DFT results

crystal & case & theory & remark & result \\
\hline
In-Ga-O in the amorphous phase (In:Ga at. ratio 2:1) & O atom (bonded to 4 In; 3.66 Å from the defect) at interstitial H (charge -1; as a hydroxyl; nearest metals Ga at 2.5 Å, In at 2.7 Å, In at 2.8 Å, In at 3.0 Å and In at 3.1 Å) & HSE06 on r2SCAN geometries & such values missed their lab check; a learned potential made the glass; it may ionize in a larger cell; metals trap two of the electrons, and in HSE06 such forms are almost never as stable as charge +1; includes a lasting rearrangement of the glass & nuclear quadrupole coupling constant C_Q of ¹⁷O 1.87 MHz \\
In-Zn-O in the amorphous phase (In:Zn at. ratio 2:1) & O atom (bonded to 3 In and 1 Zn; 3.21 Å from the defect) at interstitial H (charge -1; as H on metal; nearest metals Zn at 1.6 Å, Zn at 2.2 Å, Zn at 2.7 Å, In at 2.8 Å and Zn at 3.0 Å) & r2SCAN & such values missed their lab check; a learned potential made the glass; usually not the lowest form at this charge; includes a lasting rearrangement of the glass & nuclear quadrupole coupling constant C_Q of ¹⁷O -1.51 MHz; EFG tensor asymmetry 0.61 \\
Ga-Zn-O in the amorphous phase (Ga:Zn at. ratio 5:1) & O atom (bonded to 2 Ga and 1 Zn; 3.06 Å from the defect) at interstitial H (charge +1; as a hydroxyl; nearest metals Ga at 2.3 Å, Zn at 2.3 Å, Ga at 2.7 Å, Ga at 3.0 Å and Ga at 3.6 Å) & HSE06 on r2SCAN geometries & such values missed their lab check; a learned potential made the glass & nuclear quadrupole coupling constant C_Q of ¹⁷O 4.37 MHz \\
Ga-Zn-O in the amorphous phase (Ga:Zn at. ratio 1:1) & O atom (bonded to 2 Ga and 1 Zn; 3.49 Å from the defect) at an O vacancy holding one H (charge +1; as H on metal; the missing O was bonded to 1 Ga and 2 Zn; nearest metals Zn at 1.7 Å, Zn at 2.0 Å, Ga at 2.9 Å, Ga at 3.0 Å and Ga at 3.4 Å) & r2SCAN & such values missed their lab check; a learned potential made the glass & nuclear quadrupole coupling constant C_Q of ¹⁷O 4.62 MHz; EFG tensor asymmetry 0.77 \\
amorphous In$_{2}$O$_{3}$ (a-In$_{2}$O$_{3}$) & O atom (bonded to 4 In; 3.52 Å from the defect) at an O vacancy (charge 0; the missing O was bonded to 4 In; nearest metals In at 1.8 Å, In at 1.9 Å, In at 2.2 Å, In at 2.9 Å and In at 3.5 Å) & HSE06 on r2SCAN geometries & such values missed their lab check; a learned potential made the glass; it may ionize in a larger cell & nuclear quadrupole coupling constant C_Q of ¹⁷O 3.03 MHz \\
a-In–Ga–Zn–O with cation ratio In:Ga:Zn = 3:1:1 & O atom (neighbours Zn at 1.90 Å (which has 4 O), In at 2.09 Å (3 O), In at 2.19 Å (6 O); 3.41 Å from the defect) at an O vacancy with one H 3.6 Å away (charge -1; as H on metal; the missing O was bonded to 3 In; the metals nearest to the vacant site are Ga at 1.7 Å, In at 1.7 Å, In at 2.3 Å, In at 3.1 Å and In at 3.1 Å) & LAK on r2SCAN geometries & such values missed their lab check; a learned potential made the glass; it may ionize in a larger cell; metals trap two of the electrons, and in HSE06 such forms are almost never as stable as charge +1 & nuclear quadrupole coupling constant C_Q of ¹⁷O 4.68 MHz; EFG tensor asymmetry 0.74 \\
a-In–Ga–Zn–O with cation ratio In:Ga:Zn = 1:3:6 & O atom (bonded to 1 Ga and 2 Zn; 3.33 Å from the defect) at an O vacancy (charge 0; the missing O was bonded to 1 Ga and 3 Zn; nearest metals Ga at 1.6 Å, Zn at 1.7 Å, Zn at 1.8 Å, Zn at 2.7 Å and Zn at 3.0 Å) & r2SCAN & such values missed their lab check; a learned potential made the glass & nuclear quadrupole coupling constant C_Q of ¹⁷O 5.23 MHz; EFG tensor asymmetry 0.63 \\
a-In–Ga–Zn–O with cation ratio In:Ga:Zn = 1:4:1 & O atom (bonded to 1 In and 2 Ga; 2.69 Å from the defect) at an O vacancy with one H 2.0 Å away (charge -1; as H on metal; the missing O was bonded to 1 In and 2 Ga; the metals nearest to the vacant site are Ga at 1.5 Å, In at 1.6 Å, Ga at 2.3 Å, Ga at 3.3 Å and Zn at 3.6 Å) & LAK on r2SCAN geometries & such values missed their lab check; a learned potential made the glass; metals trap two of the electrons, and in HSE06 such forms are almost never as stable as charge +1 & nuclear quadrupole coupling constant C_Q of ¹⁷O 4.06 MHz \\
In-Ga-O in the amorphous phase (In:Ga at. ratio 1:1) & O atom (bonded to 1 In and 2 Ga at 1.85 to 2.09 Å), non-defective cell, melt-quench realization 7 & r2SCAN with semicore states & such values missed their lab check; a learned potential made the glass & nuclear quadrupole coupling constant C_Q of ¹⁷O 5.70 MHz \\
amorphous In-Ga-Zn oxide (In:Ga:Zn = 2:3:1) & O atom (bonded to 3 In; 3.57 Å from the defect) at an O vacancy (charge 0; the missing O was bonded to 2 In and 1 Ga; nearest metals Ga at 1.5 Å, In at 1.7 Å, In at 2.5 Å, Ga at 2.8 Å and Zn at 3.1 Å) & HSE06 on r2SCAN geometries & such values missed their lab check; a learned potential made the glass & nuclear quadrupole coupling constant C_Q of ¹⁷O 6.22 MHz \\
a-In–Ga–Zn–O with cation ratio In:Ga:Zn = 4:1:1 & O atom (bonded to 3 In at 2.07 to 2.14 Å), non-defective cell, melt-quench realization 7 & r2SCAN with semicore states & such values missed their lab check; a learned potential made the glass & nuclear quadrupole coupling constant C_Q of ¹⁷O 4.11 MHz \\
a-In–Ga–Zn–O with cation ratio In:Ga:Zn = 5:1:3 & O atom (bonded to 2 In and 1 Zn; 2.51 Å from the defect) at interstitial H (charge -1; as H on metal; nearest metals In at 1.8 Å, In at 1.9 Å, Zn at 2.7 Å, Zn at 3.4 Å and In at 3.4 Å) & LAK on r2SCAN geometries & such values missed their lab check; a learned potential made the glass; usually not the lowest form at this charge; includes a lasting rearrangement of the glass & nuclear quadrupole coupling constant C_Q of ¹⁷O 4.74 MHz \\
amorphous In-Zn oxide (In:Zn = 5:1) & O atom (bonded to 3 In and 1 Zn; 3.60 Å from the defect) at interstitial H (charge -1; as a hydroxyl; nearest metals Zn at 2.2 Å, In at 2.4 Å, In at 2.5 Å, In at 2.7 Å and In at 3.1 Å) & LAK on r2SCAN geometries & such values missed their lab check; a learned potential made the glass; the structure isn't a minimum in HSE06; it may ionize in a larger cell; metals trap two of the electrons, and in HSE06 such forms are almost never as stable as charge +1; includes a lasting rearrangement of the glass & nuclear quadrupole coupling constant C_Q of ¹⁷O 2.64 MHz \\
In-Zn-O in the amorphous phase (In:Zn at. ratio 1:5) & O atom (bonded to 4 Zn; 3.08 Å from the defect) at an O vacancy (charge 0; the missing O was bonded to 1 In and 3 Zn; nearest metals Zn at 1.7 Å, In at 1.8 Å, Zn at 2.1 Å, Zn at 2.2 Å and Zn at 3.2 Å) & HSE06 on r2SCAN geometries & such values missed their lab check; a learned potential made the glass; includes a lasting rearrangement of the glass & nuclear quadrupole coupling constant C_Q of ¹⁷O -2.37 MHz \\
a-In–Ga–Zn–O with cation ratio In:Ga:Zn = 2:1:2 & O atom (bonded to 3 In and 1 Ga; 3.51 Å from the defect) at an O vacancy holding one H (charge +1; as H on metal; the missing O was bonded to 1 In, 1 Ga and 1 Zn; nearest metals Ga at 1.7 Å, In at 2.3 Å, Zn at 2.4 Å, In at 3.3 Å and Zn at 3.3 Å) & r2SCAN & such values missed their lab check; a learned potential made the glass & nuclear quadrupole coupling constant C_Q of ¹⁷O 2.66 MHz; EFG tensor asymmetry 0.67 \\
a-In–Ga–Zn–O with cation ratio In:Ga:Zn = 10:1:1 & O atom (neighbours In at 2.12 Å (which has 5 O), In at 2.13 Å (6 O), In at 2.22 Å (4 O), In at 2.52 Å (6 O); 3.56 Å from the defect) at an O vacancy holding one H (charge -1; as H on metal; the missing O was bonded to 3 In; nearest metals In at 1.8 Å, In at 2.2 Å, In at 2.2 Å, In at 2.9 Å and In at 3.6 Å) & HSE06 on r2SCAN geometries & such values missed their lab check; a learned potential made the glass; it may ionize in a larger cell; metals trap two of the electrons, and in HSE06 such forms are almost never as stable as charge +1 & nuclear quadrupole coupling constant C_Q of ¹⁷O 1.93 MHz; EFG tensor asymmetry 0.65 \\
Ga-Zn-O in the amorphous phase (Ga:Zn at. ratio 2:1) & O atom (neighbours Ga at 1.84 Å (which has 4 O), Ga at 1.87 Å (4 O), Zn at 2.06 Å (2 O); 3.32 Å from the defect) at an O vacancy (charge 0; the missing O was bonded to 2 Ga and 2 Zn; nearest metals Zn at 1.6 Å, Zn at 1.6 Å, Ga at 1.9 Å, Ga at 2.5 Å and Ga at 3.5 Å) & HSE06 on r2SCAN geometries & such values missed their lab check; a learned potential made the glass & nuclear quadrupole coupling constant C_Q of ¹⁷O 5.63 MHz; EFG tensor asymmetry 0.87 \\
a-In–Ga–Zn–O with cation ratio In:Ga:Zn = 3:2:1 & O atom (neighbours Ga at 1.85 Å (which has 4 O), Ga at 2.00 Å (4 O), In at 2.21 Å (6 O), In at 2.32 Å (5 O); 3.21 Å from the defect) at interstitial H (charge -1; as H on metal; nearest metals In at 1.8 Å, In at 1.9 Å, Ga at 2.9 Å, Ga at 3.0 Å and Ga at 3.1 Å) & HSE06 on r2SCAN geometries & such values missed their lab check; a learned potential made the glass; usually not the lowest form at this charge; includes a lasting rearrangement of the glass & nuclear quadrupole coupling constant C_Q of ¹⁷O -2.53 MHz; EFG tensor asymmetry 0.35 \\
a-In–Ga–Zn–O with cation ratio In:Ga:Zn = 1:1:2 & O atom (bonded to 3 In; 3.31 Å from the defect) at an O vacancy with one H 2.4 Å away (charge -1; as H on metal; the missing O was bonded to 1 In, 1 Ga and 2 Zn; the metals nearest to the vacant site are Zn at 1.5 Å, Zn at 1.6 Å, In at 2.0 Å, Ga at 3.0 Å and Ga at 3.6 Å) & HSE06 on r2SCAN geometries & such values missed their lab check; a learned potential made the glass; it may ionize in a larger cell; metals trap two of the electrons, and in HSE06 such forms are almost never as stable as charge +1; includes a lasting rearrangement of the glass & nuclear quadrupole coupling constant C_Q of ¹⁷O 3.67 MHz \\
In-Ga-O in the amorphous phase (In:Ga at. ratio 1:2) & O atom (bonded to 2 In and 1 Ga; 2.75 Å from the defect) at an O vacancy holding one H (charge +1; as H on metal; the missing O was bonded to 1 In and 2 Ga; nearest metals Ga at 1.9 Å, In at 2.3 Å, Ga at 2.5 Å, Ga at 2.8 Å and Ga at 3.5 Å) & r2SCAN & such values missed their lab check; a learned potential made the glass; the sign means little, as η is near 1 & nuclear quadrupole coupling constant C_Q of ¹⁷O 4.34 MHz; EFG tensor asymmetry 0.93 \\
a-InGaZnO$_{4}$ at a low density of 5.24 g/cm³ & O atom (bonded to 2 Ga and 1 Zn; 2.86 Å from the defect) at an O vacancy with one H 2.4 Å away (charge -1; as H on metal; the missing O was bonded to 1 Ga and 2 Zn; the metals nearest to the vacant site are Zn at 1.5 Å, Ga at 1.6 Å, Zn at 1.6 Å, Zn at 3.5 Å and Ga at 3.6 Å) & r2SCAN & such values missed their lab check; a learned potential made the glass; metals trap two of the electrons, and in HSE06 such forms are almost never as stable as charge +1 & nuclear quadrupole coupling constant C_Q of ¹⁷O 4.97 MHz; EFG tensor asymmetry 0.51 \\
a-In–Ga–Zn–O with cation ratio In:Ga:Zn = 2:1:3 & O atom (bonded to 1 Ga and 3 Zn; 3.13 Å from the defect) at an O vacancy (charge 0; the missing O was bonded to 1 In and 2 Zn; nearest metals Zn at 1.2 Å, In at 1.8 Å, Zn at 2.5 Å, Zn at 3.3 Å and Zn at 3.3 Å) & r2SCAN & such values missed their lab check; a learned potential made the glass & nuclear quadrupole coupling constant C_Q of ¹⁷O -2.48 MHz; EFG tensor asymmetry 0.47 \\
amorphous Ga$_{2}$O$_{3}$ (a-Ga$_{2}$O$_{3}$) & O atom (bonded to 3 Ga at 1.86 to 1.96 Å), non-defective cell, melt-quench realization 6 & r2SCAN with semicore states & such values missed their lab check; a learned potential made the glass & nuclear quadrupole coupling constant C_Q of ¹⁷O 5.98 MHz \\
amorphous In-Ga-Zn oxide (In:Ga:Zn = 5:1:6) & O atom (bonded to 1 In and 3 Zn at 1.88 to 2.18 Å), defect-free, quenched sample 5 & LAK on r2SCAN geometries & such values missed their lab check; a learned potential made the glass & nuclear quadrupole coupling constant C_Q of ¹⁷O 1.56 MHz \\